formula & space group & case & functional & remark & result \\
\hline
FeCo$_2$B & - & slab model of the (010) surface, ~10 Å thick, outermost Co replaced by Mn & DFT-r2SCAN & - & calculated electronic band gap 0.00 eV \\
CaPb$_2$O$_2$Cl$_2$ & - & ultrathin sheet & DFT-HSE06 & - & ionization potential 6.83 eV \\
Pb$_3$SnS$_4$(010) surface & #11 & d$_{slab}$ = 4.1 Å & HSEsol & doubtful: it includes the strain energy of another functional's geometry & surface formation energy 0.21 J/m^2 \\
ordered Sn$_{0.8}$Ge$_{0.2}$S$_{0.8}$Se$_{1.2}$ & #8 & ultrathin sheet, 2 monolayers & rVV10 & - & electron affinity 5.77 eV \\